Calculated properties

HISS predicts that H_i near the Al2O3/InP(001) interface with In termination (1.7 Å into the InP from interface 2, the lower cation-terminated (001) face of InP against Al2O3, bonded to 1 P at charge +1, bonded to 1 P at charge -1) (remark: one site in one model; shallow levels aren't counted; its depth differs with its charge) has a stable charge state at the VBM of InP of 1 e and a stable charge state for the Fermi level at the InP conduction band minimum of -1 e.
DFT (PBEsol) predicts that Zn diffusion along the symmetrical [1-10] tilt boundary (Σ = 3, (111) boundary plane) in face-centred cubic Cu (remark: the same calculation in r2SCAN missed its lab check) has an energy difference between substitutional Zn and the most stable state of Zn there of 0.00 eV and a ΔE(Zn_Cu–V_Cu) vs. the lowest-energy Zn configuration there of 1.19 eV.
r2SCAN+rVV10 with HSE06 band edges gives the fluorine interstitial in ordered AlSb0.5As0.5 (P-4m2) (ordered alloy, under the most favorable growth conditions for the defect, Δμ_F = -5.06 eV relative to the elemental phase) (remark: not converged with the cell's size; a lower state may be missing; not checked against measurements) a formation energy E_f of the defect with charge 0 for a Fermi level at the top of the valence band of 1.94 eV.
r2SCAN+rVV10 predicts that the ligand transfer F* + HCl → Cl* + HF, which hands Cl to a top Hf atom (originally bonded to 6 F) on HfF4 surface with (-111) orientation (in-plane supercell area: 1.78 nm2) has a ZPE(TS) − ZPE(adsorbed state) of -0.05 eV, a zero-point correction to the apparent activation barrier, measured from the separated reactants of 0.02 eV, a zero-point correction to the adsorption energy before reaction of 0.07 eV and a ZPE correction to the reaction energy (separated reactants → separated products) of 0.05 eV.
r2SCAN+rVV10//rev-vdW-DF2 gives the reaction Ir(CH2CHCH2)3* → Ir(CH2CHCH2)2(CH2CCH2)* + H* on Ir(111) precovered with 5.0 CH3C per nm² (1.61 nm² cell) (remark: this method puts whole depositions too far uphill) a surface reaction energy ΔE, each adsorbate in its own cell of -2.32 eV.
HSE06 on r2SCAN geometries gives heavily As-doped In2O3 (Ia-3) with 3.12% substitution on the In sublattice (9.5×10²⁰ cm⁻³) (periodically repeated neutral dopants, site with 6 O neighbors and point symmetry 1, r2SCAN lattice constants of the pristine host, no SOC) (remark: not checked against measurements; another form is close in energy, and other methods may prefer it; the conduction band edge is ill-defined) an energy of the lowest split conduction-band-edge level in the doped crystal relative to the undoped edge of -1.283 eV, a spectral weight (split conduction band edge, lowest level) of 26 %, an energy of the second-lowest split conduction-band-edge level in the doped crystal relative to the undoped edge of 0.354 eV and a fraction of conduction-band-edge spectral weight in the second lowest of the split levels of 71 %.
HSE06 hybrid DFT gives an oxygen interstitial complexed with an indium dopant on a gallium site in β-Ga2O3 (charge -1, spin 1/2, on the Ga site with 6 O at a mean 2.00 Å, about C1 symmetry, nucleus: Ga with 6 O at 1.92 to 2.13 Å, 2.68 Å from the atom with the most spin) (remark: this charge is never the stable one; the isotropic part lacks core polarization) an isotropic hyperfine parameter a(⁶⁹Ga) of -19.6 MHz and an axial hyperfine coupling constant b of ⁶⁹Ga (with A∥ = a + 2b) of -0.46 MHz.
HSE06 hybrid DFT predicts that a fluorine dopant on an oxygen site complexed with a silver dopant on a zinc site in ZnO (charge +1, spin 1/2, about Cs symmetry, nucleus: Zn with 4 O at 1.95 to 1.99 Å, 3.06 Å from the atom with the most spin, mean of 2 alike) (remark: the isotropic part lacks core polarization) has an isotropic part of the zinc-67 hyperfine coupling of -6.02 MHz and a ⁶⁷Zn anisotropic hyperfine constant b (A∥ = a + 2b) of 0.83 MHz.